Within HSE, a Ga vacancy near the interface between Al2O3 and As-terminated In0.5Ga0.5As(001) (2.4 Å deep in In0.5Ga0.5As at the lower interface 2, As-terminated In0.5Ga0.5As(001)/Al2O3, 4 As neighbours) (remark: one site in one model; the defect moves or rebonds away from this site; this method missed its lab check) is found to have an A_iso(75As) of the atom with the highest spin population, q = +2 of 218.3 MHz.
Within HSE, As_Ga defect close to the pseudomorphic In0.5Ga0.5As-on-InP(001) interface (5.2 Å from the interface 1 plane, in In0.5Ga0.5As, coordinated to 4 As) (remark: one site in one model; this method missed its lab check) is found to have an A_iso(75As) of the atom with the highest spin population, q = +1 of 251.0 MHz.